[DFT-HSE06] Nb1 O4 Y1 (space group P2/c, No. 13), under uniaxial strain of +2.4% in the [100] direction, other dimensions fixed (remark: without LO-TO splitting): ω_max(Γ) = 807 cm-1 [experiment: unstrained Nb1 O4 Y1 (M fergusonite (monoclinic), C2/c): highest zone-centre phonon 832 cm⁻¹ (Raman-active modes only, Raman spectroscopy)]